First-principles data

Task: estimate the GGA-PBE result for ordered Sr<sub>0.5</sub>Ca<sub>0.5</sub>O in R-3m (remark: without LO-TO splitting).
Answer: highest optical phonon frequency at Γ 436 cm⁻¹

Q: What does GGA-PBEsol give for ordered W<sub>0.5</sub>Mo<sub>0.5</sub> in Cmme (at a pressure of 12 GPa)?
A: The V/N is 15.0 Å^3/atom.

Task: estimate the GGA-PBE result for ordered AlP<sub>0.5</sub>As<sub>0.5</sub> in R3m (under biaxial strain of -1.2% in the (0001) plane).
Answer: calculated band gap E<sub>g</sub> 1.26 eV

Task: estimate the GGA-PBE result for L12 Fe<sub>3</sub>Pt.
Answer: frequency of the lowest Γ-point optical mode (negative values denote imaginary frequencies) 127.8 cm⁻¹

Q: What does GGA-PBEsol give for CsRb<sub>5</sub>Au<sub>2</sub>Ge<sub>8</sub> in Pmm2 (under biaxial strain of -2.4% in the (001) plane)?
A: The calculated band gap E<sub>g</sub> is 0.81 eV.

Q: What does PET-OMat-S (machine-learned potential) give for WTi<sub>3</sub>O<sub>8</sub> in C2/m (under biaxial strain of -1% in the (001) plane)?
A: The E<sub>strained</sub> − E<sub>unstrained</sub> is 1.918 meV/atom and the average of the two in-plane principal stresses (tension taken as positive) is -2.797 GPa.

Task: estimate the HSE result for a two-dimensional (2D) nanosheet of titanium disulfide (with the lattice vectors of SnS<sub>2</sub>).
Answer: calculated direct gap E<sub>g</sub>,dir 1.539 eV

Q: What does GGA-PBE give for AlSb in F-43m (-1% uniaxial strain along [111])?
A: The lattice constant a is 6.220 Å, the ρ is 4.106 g/cm3, the ⟨d<sub>NN</sub>⟩ is 2.685 Å, the d<sub>min</sub>(Sb–first shell) is 2.685 Å, the maximum first-shell Sb–neighbour separation r<sub>max</sub> is 2.696 Å and the mean lateral strain ε<sub>lat</sub> is 0.209 %.
Experimentally, unstrained AlSb (F-43m) has a = 6.1 Å (298 K). Experimentally, unstrained AlSb (cubic, F-43m) has a density of 4.26 g/cm³ (298 K).

Q: What does HSE06@PBE give for a two-dimensional (2D) nanosheet of SnSb<sub>2</sub>S<sub>2</sub>Te<sub>2</sub> (biaxial in-plane strain ε = -1%) (remark: doubtful)?
A: The E<sub>vac</sub> − E<sub>VBM</sub> is 4.52 eV.

Task: estimate the GGA-PBEsol result for ordered Hf<sub>0.2</sub>Ti<sub>0.8</sub>N in Immm (at a pressure of 4 GPa).
Answer: density of states within about 0.2 eV of the Fermi energy 0.403 states/eV per atom

Task: estimate the GGA-PBE result for AgInBi<sub>2</sub> in Immm.
Answer: V/N 28.7 Å^3/atom

Task: estimate the SevenNet-l3i5 (machine-learned potential) result for GdYTe<sub>2</sub> in P-6m2 (under biaxial strain of -1.2% in the (11-20) plane).
Answer: V/N 29.9 Å^3/atom